Relaxed structures from a DFT study of P on Se's site in WSe2 (P63/mmc); 2H polytype, at the measured lattice

They can include metastable forms, forms that only their symmetry keeps from distorting, and reference structures, such as a clean host or a free molecule. Many lattices were held, and may come from another functional. Learned potentials proposed many of the starting structures, and made any amorphous part.

A supercell with the defect (1 P, 47 Se and 24 W atoms, charge -1), relaxed in r2SCAN:
72
Lattice="-9.846 5.6846 0 -9.846 -5.6846 0 3.282 0 12.96" pbc="T T T"
Se -13.123 -1.898 1.532
Se -8.195 -4.743 1.582
Se -9.84 -1.903 1.583
Se -6.558 -1.899 1.585
Se -3.276 -1.893 1.583
Se -14.757 0.949 1.581
Se -11.485 0.945 1.583
Se -8.205 0.941 1.584
Se -4.922 0.946 1.583
Se -1.631 0.946 1.582
Se -9.84 3.786 1.586
Se -6.56 3.779 1.582
W -9.834 -3.795 3.246
W -6.554 -3.794 3.248
W -14.728 -0.969 3.238
W -11.516 -0.972 3.239
W -8.199 -0.95 3.248
W -4.913 -0.948 3.249
W -1.634 -0.948 3.248
W -13.12 1.898 3.246
W -9.839 1.889 3.249
W -6.562 1.888 3.246
W -3.274 1.932 3.239
W -8.194 4.734 3.248
P -13.124 -1.898 4.814
Se -8.196 -4.742 4.913
Se -9.864 -1.897 4.906
Se -6.556 -1.899 4.915
Se -3.275 -1.895 4.914
Se -14.752 0.924 4.906
Se -11.492 0.92 4.906
Se -8.202 0.942 4.915
Se -4.903 0.967 4.907
Se -1.647 0.965 4.907
Se -9.839 3.787 4.915
Se -6.532 3.787 4.907
Se -9.856 -3.786 8.047
Se -6.573 -3.788 8.048
Se -14.775 -0.945 8.041
Se -11.499 -0.947 8.04
Se -8.214 -0.944 8.047
Se -4.932 -0.943 8.047
Se -1.651 -0.944 8.048
Se -13.137 1.898 8.047
Se -9.856 1.898 8.047
Se -6.573 1.898 8.047
Se -3.291 1.902 8.039
Se -8.212 4.74 8.047
W -8.215 -4.735 9.715
W -13.138 -1.892 9.71
W -9.858 -1.891 9.713
W -6.574 -1.893 9.715
W -3.293 -1.892 9.715
W -14.779 0.948 9.714
W -11.497 0.948 9.713
W -8.215 0.951 9.714
W -4.931 0.952 9.713
W -1.654 0.951 9.713
W -9.856 3.793 9.714
W -6.571 3.793 9.714
Se -9.855 -3.786 11.38
Se -6.572 -3.787 11.382
Se -14.774 -0.944 11.381
Se -11.498 -0.945 11.381
Se -8.213 -0.944 11.38
Se -4.931 -0.942 11.381
Se -1.65 -0.943 11.381
Se -13.135 1.897 11.381
Se -9.854 1.898 11.381
Se -6.572 1.898 11.381
Se -3.29 1.9 11.38
Se -8.212 4.74 11.381

A supercell with the defect (1 P, 47 Se and 24 W atoms, charge -1), relaxed in HSE06:
72
Lattice="-9.846 5.6846 0 -9.846 -5.6846 0 3.282 0 12.96" pbc="T T T"
Se -13.121 -1.897 1.548
Se -8.194 -4.741 1.596
Se -9.838 -1.903 1.595
Se -6.556 -1.898 1.599
Se -3.274 -1.892 1.596
Se -14.755 0.95 1.593
Se -11.483 0.947 1.596
Se -8.202 0.942 1.596
Se -4.92 0.947 1.595
Se -1.629 0.947 1.595
Se -9.838 3.787 1.599
Se -6.558 3.78 1.594
W -9.833 -3.794 3.246
W -6.553 -3.794 3.248
W -14.728 -0.967 3.237
W -11.512 -0.969 3.238
W -8.198 -0.949 3.248
W -4.911 -0.947 3.249
W -1.633 -0.947 3.249
W -13.118 1.898 3.246
W -9.838 1.89 3.249
W -6.56 1.889 3.246
W -3.273 1.931 3.238
W -8.193 4.736 3.248
P -13.122 -1.897 4.809
Se -8.194 -4.741 4.9
Se -9.864 -1.896 4.893
Se -6.555 -1.897 4.901
Se -3.274 -1.894 4.901
Se -14.75 0.924 4.894
Se -11.49 0.921 4.894
Se -8.2 0.943 4.901
Se -4.901 0.968 4.895
Se -1.647 0.966 4.894
Se -9.837 3.788 4.902
Se -6.53 3.788 4.894
Se -9.857 -3.787 8.06
Se -6.574 -3.789 8.06
Se -14.777 -0.946 8.053
Se -11.5 -0.948 8.053
Se -8.216 -0.945 8.06
Se -4.933 -0.944 8.06
Se -1.652 -0.945 8.06
Se -13.138 1.897 8.06
Se -9.857 1.897 8.06
Se -6.574 1.897 8.059
Se -3.292 1.901 8.053
Se -8.214 4.74 8.06
W -8.216 -4.736 9.714
W -13.14 -1.893 9.71
W -9.86 -1.892 9.713
W -6.575 -1.893 9.714
W -3.294 -1.893 9.714
W -14.78 0.947 9.713
W -11.499 0.947 9.713
W -8.216 0.95 9.714
W -4.933 0.951 9.713
W -1.655 0.95 9.713
W -9.858 3.792 9.714
W -6.573 3.792 9.713
Se -9.857 -3.787 11.367
Se -6.574 -3.788 11.369
Se -14.777 -0.945 11.368
Se -11.5 -0.946 11.368
Se -8.215 -0.945 11.367
Se -4.933 -0.943 11.368
Se -1.652 -0.944 11.368
Se -13.138 1.896 11.367
Se -9.856 1.897 11.368
Se -6.574 1.898 11.368
Se -3.292 1.899 11.368
Se -8.214 4.739 11.368

A supercell with the defect (1 P, 47 Se and 24 W atoms, charge -1), relaxed in PBEsol:
72
Lattice="-9.846 5.6846 0 -9.846 -5.6846 0 3.282 0 12.96" pbc="T T T"
Se -13.119 -1.899 1.533
Se -8.192 -4.744 1.581
Se -9.837 -1.904 1.581
Se -6.555 -1.9 1.585
Se -3.272 -1.894 1.582
Se -14.753 0.947 1.58
Se -11.481 0.944 1.583
Se -8.202 0.94 1.582
Se -4.918 0.945 1.581
Se -1.628 0.945 1.581
Se -9.837 3.785 1.585
Se -6.556 3.778 1.581
W -9.83 -3.796 3.249
W -14.725 -0.969 3.24
W -11.51 -0.972 3.242
W -13.116 1.897 3.249
W -6.559 1.887 3.248
W -3.27 1.93 3.24
W -6.55 -3.795 3.25
W -8.196 -0.952 3.25
W -4.91 -0.948 3.251
W -1.629 -0.948 3.251
W -9.837 1.889 3.251
W -8.19 4.733 3.251
P -13.12 -1.899 4.827
Se -8.191 -4.743 4.918
Se -9.862 -1.897 4.912
Se -6.553 -1.899 4.92
Se -3.271 -1.895 4.92
Se -14.747 0.922 4.912
Se -11.489 0.919 4.912
Se -8.199 0.941 4.92
Se -4.898 0.967 4.912
Se -1.644 0.965 4.912
Se -9.835 3.786 4.921
Se -6.527 3.786 4.912
Se -9.858 -3.785 8.041
Se -6.576 -3.787 8.041
Se -14.779 -0.945 8.035
Se -11.503 -0.947 8.032
Se -8.218 -0.943 8.041
Se -4.935 -0.942 8.041
Se -1.655 -0.943 8.041
Se -13.141 1.899 8.041
Se -9.859 1.899 8.041
Se -6.576 1.899 8.041
Se -3.294 1.903 8.032
Se -8.216 4.742 8.041
W -8.218 -4.734 9.713
W -13.142 -1.892 9.708
W -9.862 -1.889 9.711
W -6.578 -1.892 9.712
W -3.296 -1.891 9.712
W -14.783 0.949 9.711
W -11.501 0.948 9.71
W -8.219 0.952 9.712
W -4.935 0.953 9.71
W -1.657 0.952 9.71
W -9.86 3.794 9.712
W -6.576 3.794 9.711
Se -9.858 -3.784 11.381
Se -6.575 -3.786 11.384
Se -14.778 -0.944 11.382
Se -11.502 -0.944 11.382
Se -8.217 -0.943 11.382
Se -4.934 -0.941 11.382
Se -1.654 -0.942 11.383
Se -13.139 1.898 11.382
Se -9.858 1.899 11.382
Se -6.575 1.899 11.382
Se -3.294 1.901 11.382
Se -8.216 4.741 11.383

A supercell with the defect (1 P, 47 Se and 24 W atoms, charge -1), relaxed in RPBE:
72
Lattice="-9.846 5.6846 0 -9.846 -5.6846 0 3.282 0 12.96" pbc="T T T"
Se -13.122 -1.895 1.511
Se -8.196 -4.738 1.559
Se -9.84 -1.899 1.559
Se -6.559 -1.895 1.561
Se -3.276 -1.89 1.559
Se -11.485 0.949 1.56
Se -8.206 0.945 1.56
Se -4.922 0.949 1.558
Se -1.632 0.948 1.558
Se -14.758 0.951 1.558
Se -9.84 3.789 1.562
Se -6.559 3.784 1.559
W -9.834 -3.791 3.246
W -6.553 -3.791 3.248
W -14.728 -0.966 3.239
W -11.514 -0.967 3.241
W -8.2 -0.948 3.249
W -4.914 -0.944 3.249
W -1.633 -0.944 3.248
W -13.12 1.901 3.246
W -9.84 1.893 3.25
W -6.562 1.892 3.246
W -3.274 1.933 3.239
W -8.194 4.737 3.249
P -13.124 -1.896 4.839
Se -8.196 -4.738 4.936
Se -9.866 -1.893 4.93
Se -6.557 -1.896 4.938
Se -3.276 -1.89 4.937
Se -14.751 0.925 4.931
Se -11.494 0.923 4.931
Se -8.202 0.945 4.939
Se -4.903 0.972 4.931
Se -1.648 0.968 4.93
Se -9.838 3.792 4.939
Se -6.53 3.791 4.931
Se -9.855 -3.789 8.024
Se -6.572 -3.792 8.023
Se -11.501 -0.951 8.014
Se -14.774 -0.949 8.016
Se -8.214 -0.947 8.023
Se -4.931 -0.946 8.024
Se -1.651 -0.948 8.023
Se -13.137 1.894 8.023
Se -9.856 1.895 8.024
Se -6.572 1.894 8.023
Se -3.29 1.901 8.014
Se -8.212 4.737 8.023
W -8.215 -4.739 9.715
W -13.138 -1.896 9.711
W -9.859 -1.893 9.713
W -6.574 -1.896 9.714
W -3.292 -1.896 9.715
W -14.779 0.945 9.713
W -11.498 0.944 9.712
W -8.215 0.947 9.714
W -4.93 0.95 9.713
W -1.654 0.948 9.712
W -9.856 3.79 9.714
W -6.572 3.79 9.713
Se -9.855 -3.789 11.403
Se -6.571 -3.79 11.405
Se -14.775 -0.948 11.405
Se -11.497 -0.948 11.405
Se -8.213 -0.948 11.404
Se -4.931 -0.945 11.404
Se -1.649 -0.946 11.405
Se -13.135 1.893 11.404
Se -9.855 1.895 11.404
Se -6.571 1.896 11.405
Se -3.289 1.896 11.405
Se -8.211 4.736 11.405
